Simulation summary

transition-state theory on r2SCAN+rVV10 (no better than guessing on published processes) predicts that the initial uptake of tricarbonyl(2,3-dimethylbutadiene)ruthenium with no inhibitor on Mo(110), with half a layer of O in threefold hollows (2×1) versus methylated amorphous SiO2 (a model of SiOCH), with 2.8 Si-CH3 and 1.4 OH per nm² (p_precursor = 10 Pa) (remark: this method missed its lab check on sticking probabilities; first steps on ideal surfaces, not a film's selectivity; one patch of a glass that a learned potential made; the slab may have a lower form; this approach missed its lab check on selectivity; uptake on O-covered Mo may be too high; uptake on SiOCH may be too low) has a log10 of the uptake rate on O-covered Mo over that on SiOCH (150 °C) of 13.3.